First-principles data

Crystal & System & Theory & Remark & Result \\
\hline
alpha-quartz SiO2 & N-H pair (N_{O}–H_{i}), charge state 0, C1 symmetry & PBEsol at r2SCAN's lattice & - & d(H–N) at the defect 1.028 angstrom; H···A distance (A = nearest acceptor faced by the defect H, here O) 2.345 angstrom \\
amorphous InGaZnO4 of low density (5.53 g/cm³) & Ga atom (bonded to 4 O at 1.80 to 1.90 Å) (the lower in coupling of 2 such), defect-free, quenched sample 1 & r2SCAN & such values missed their lab check; a learned potential made the glass & quadrupole interaction constant C_Q of the ⁷¹Ga nucleus -22.5 MHz; EFG asymmetry parameter η 0.52 \\
BH2OC(CH3)(CHC(CH3)(O))* → BHOC(CH3)(CHC(CH3)(O))* + H* on Ru(10-15) & - & rev-vdW-DF2 & not checked against measurements & ΔE_r (each adsorbed species calculated separately) -0.31 eV \\